Calculated properties

Formula	Symmetry	Case	Method	Result
Cd$_2$SSe	P6$_3$mc, #186	on the lattice of Hg2SSe	PBEsol	⟨d$_{NN}$⟩ 2.579 Å; average distance from the Cd site to its 4 nearest neighbors 2.607 Å
GeSi13	Cm	-4.5% biaxial strain in the (001) plane, other dimensions held	PBEsol	⟨d$_{NN}$⟩ 2.277 Å; d$_{min}$(Ge–first shell) 2.313 Å; longest Ge–neighbour distance in the first coordination sphere 2.338 Å
TaReS$_2$Se$_2$	-	freestanding sheet	PBEsol	⟨d$_{NN}$⟩ 2.432 Å; out-of-plane distance between the outermost atoms 3.453 Å; unit cell dimension a 3.234 Å; cell length b 5.583 Å; average distance from the Re site to its 6 nearest neighbors 2.451 Å
Ti$_3$TaAl$_8$	Imm2, #44	+2% biaxial strain in the (010) plane, other dimensions held	PBEsol	⟨d$_{NN}$⟩ 2.744 Å; d$_{min}$(Ta–first shell) 2.756 Å; longest Ta–neighbour distance in the first coordination sphere 3.093 Å
sodium tetrachlorobismuthate	-	freestanding sheet	PBEsol	⟨d$_{NN}$⟩ 2.711 Å; out-of-plane distance between the outermost atoms 3.081 Å; unit cell dimension a 4.045 Å; cell length b 7.158 Å; average distance from the Na site to its 6 nearest neighbors 2.827 Å
Sc$_3$BiO$_6$	R3, #146	+1.5% uniaxial strain along [0001], other dimensions held	PBEsol	⟨d$_{NN}$⟩ 2.098 Å; d$_{min}$(Sc–first shell) 2.043 Å; longest Sc–neighbour distance in the first coordination sphere 2.212 Å
MgSn$_5$O$_6$	P4mm, #99	+1.6% biaxial strain in the (001) plane, other dimensions held	r2SCAN+D3(BJ)	⟨d$_{NN}$⟩ 2.172 Å; d$_{min}$(Sn–first shell) 2.216 Å; longest Sn–neighbour distance in the first coordination sphere 2.261 Å
Y2GaInN4	R3m	on the lattice of Y2ScInN4	PBEsol	⟨d$_{NN}$⟩ 2.331 Å; average distance from the Ga site to its 6 nearest neighbors 2.263 Å
RhIr$_3$O$_8$	Cmmm, #65	+2% biaxial strain in the (001) plane, other dimensions held	LDA	⟨d$_{NN}$⟩ 1.973 Å; d$_{min}$(O–first shell) 1.966 Å; longest O–neighbour distance in the first coordination sphere 2.000 Å
YAl$_2$N$_3$	Immm, #71	on the lattice of YSc2N3	PBEsol	⟨d$_{NN}$⟩ 2.171 Å; average distance from the Al site to its 6 nearest neighbors 2.260 Å
Sr$_2$RuNbO$_6$	P4/mmm, #123	+3% biaxial strain in the (001) plane, other dimensions held	PBE	⟨d$_{NN}$⟩ 2.171 Å; d$_{min}$(Ru–first shell) 2.037 Å; longest Ru–neighbour distance in the first coordination sphere 2.077 Å
Y$_2$SSe$_2$	P$\bar{6}$m2, #187	+2% biaxial strain in the (0001) plane, other dimensions held	PBEsol	⟨d$_{NN}$⟩ 2.769 Å; d$_{min}$(Y–first shell) 2.547 Å; longest Y–neighbour distance in the first coordination sphere 3.005 Å
PtSSe	-	freestanding sheet, +3% biaxial strain in its plane	PBE	⟨d$_{NN}$⟩ 2.463 Å; out-of-plane distance between the outermost atoms 2.509 Å; d$_{min}$(Pt–first shell) 2.429 Å; longest Pt–neighbour distance in the first coordination sphere 2.548 Å
α-CdSO4	Pmn21	+3% biaxial strain in the (100) plane, other dimensions held	PBE	⟨d$_{NN}$⟩ 1.629 Å; d$_{min}$(S–first shell) 1.476 Å; longest S–neighbour distance in the first coordination sphere 1.519 Å
tin(II) selenide	Fm$\bar{3}$m, #225	on the lattice of GeSe	PBEsol	⟨d$_{NN}$⟩ 2.778 Å; average distance from the Sn site to its 6 nearest neighbors 2.778 Å
TaPtS$_4$	P2/m, #10	on the lattice of VPtS4	PBE+D3(BJ)	⟨d$_{NN}$⟩ 2.415 Å; average distance from the Ta site to its 6 nearest neighbors 2.446 Å
B1 lanthanum phosphide	-	on the lattice of LaSe	PBE	⟨d$_{NN}$⟩ 3.052 Å; average distance from the P site to its 6 nearest neighbors 3.052 Å
Sn$_2$Ge$_3$SiN$_8$	C2, #5	+3.6% biaxial strain in the (001) plane, other dimensions held	PBE	⟨d$_{NN}$⟩ 1.885 Å; d$_{min}$(Si–first shell) 1.802 Å; longest Si–neighbour distance in the first coordination sphere 1.808 Å
B$_2$NAs	Pm, #6	+1.5% shear strain between [001] and [010]	r2SCAN	⟨d$_{NN}$⟩ 1.684 Å; d$_{min}$(As–first shell) 1.930 Å; longest As–neighbour distance in the first coordination sphere 2.288 Å
ScCuOSe	Pmm2, #25	on the lattice of ScCuOTe	PBE	⟨d$_{NN}$⟩ 2.203 Å; average distance from the Se site to its 2 nearest neighbors 2.456 Å
ScBN$_2$	P3m1, #156	on the lattice of AlBN2	PBEsol	⟨d$_{NN}$⟩ 1.604 Å; average distance from the Sc site to its 4 nearest neighbors 1.897 Å
La$_3$ReO$_8$	Cmcm, #63	+1.12% shear strain between [010] and [100]	PBEsol	⟨d$_{NN}$⟩ 2.074 Å; d$_{min}$(Re–first shell) 1.840 Å; longest Re–neighbour distance in the first coordination sphere 1.951 Å
Mg$_2$CuO$_3$	Immm, #71	+1.6% uniaxial strain along [010], other dimensions held	PBE	⟨d$_{NN}$⟩ 2.124 Å; d$_{min}$(Mg–first shell) 2.115 Å; longest Mg–neighbour distance in the first coordination sphere 2.156 Å
NbW$_2$IrO$_8$	Cmmm, #65	+1.12% shear strain between [100] and [010]	PBE	⟨d$_{NN}$⟩ 1.989 Å; d$_{min}$(Nb–first shell) 2.044 Å; longest Nb–neighbour distance in the first coordination sphere 2.052 Å